* Ga2In4N5As [P1], neutral Ga interstitial (Ga_i), supercell size: 24 atoms: HISS (remark: doubtful: a label or description may not fit the structure that was computed) density of states within about 0.4 eV of the Fermi level 0.111 states/eV per atom
* NiSeS(0 0 1) surface [P213], 8.5 Å thick: PBEsol+DMFT largest lasting moment of a d shell in the paramagnet 0.482 μB, largest instantaneous moment of a d shell 1.110 μB, mass enhancement of the quasiparticles 1.718
* ZnLiNaSe2(1 1 0) surface [C2/m], 11.4 Å thick: HSE06 hybrid DFT mean distance to the nearest neighbour 2.529 Å, distance between the film's outermost nuclei 10.89 Å, shortest distance between two atoms 2.292 Å
* Al2AuTi3 [P4/mmm]: vdW-DF3-opt1 density of states within about 0.2 eV of the Fermi level 0.940 states/eV per atom
* Sc4IrZn3 [P4/mmm], Ta substituting for Sc, 1 in 16: r2SCAN meta-GGA lattice constant a 4.641 Å, lattice constant c 6.588 Å, mean distance from the doped site to its 14 nearest neighbours 2.994 Å, change in volume per atom -0.712 %
* Ni2TaMg(1 1 0) surface [P4/mmm], 6.5 Å thick: SG4 theoretical band gap 0.00 eV
* ordered InP0.75Sb0.25 [P1], Te dopant on a Sb site (TeSb), substituted fraction x = 1/4: HSE06 hybrid DFT theoretical widest gap near the Fermi level 0.533 eV, theoretical gap between filled and empty levels 0.000 eV
* Pt2MnSe6, neutral Se vacancy (VSe) (next to 1 Mn and 2 Pt) in a sheet, supercell size: 27 atoms: r2SCAN+rVV10 work function 5.43 eV
* hafnium diantimonide (HfSb2) [P4/nmm], neutral Sb antisite on the Hf site (SbHf), supercell size: 24 atoms: r2SCAN meta-GGA mean outward shift of the defect site's first shell of neighbours 0.081 Å, largest shift of a host atom 0.277 Å
* Sb4Te3 [R-3m]: LDA+U theoretical gap between filled and empty levels 0.000 eV
* Ru3Ge [P63/mmc]: HSE06 hybrid DFT (remark: doubtful: the average over energy may be far from the value at the Fermi level itself, and can even change the other way) density of states within about 0.4 eV of the Fermi level 0.961 states/eV per atom
* CoTa3 [Pm-3n]: r2SCAN meta-GGA lattice constant a 5.050 Å